Simulation summary

We ran LDA on an In2S3 monolayer in the α-In2Se3 structural family (at -2% biaxial strain, in a form with sixfold metals and the middle anion off-centre, on the polar form's lattice) (remark: not checked against measurements) and found that its energy relative to the polar form is -105.86 meV per 5-atom cell.

When an Al2Te3 monolayer in the α-In2Se3 structural family (in a form that is polar, but stacked as AbBaC, on the polar form's lattice) is calculated with LDA (remark: not checked against measurements; the gap closes away from the polar form, so it's sensitive to the k-mesh), the energy relative to the polar form is 7.26 meV per 5-atom cell.

We ran PBEsol on Ga2SeTe2 quintuple layer of α-In2Se3 type (Te-Ga-Te-Ga-Se from the top) (polarization-flipped form with the fourfold metal on top, at the lattice of the polar form with the fourfold metal at the bottom) (remark: not checked against measurements; the gap closes away from the polar form, so it's sensitive to the k-mesh) and found that its energy relative to the polar form is 53.90 meV per 5-atom cell.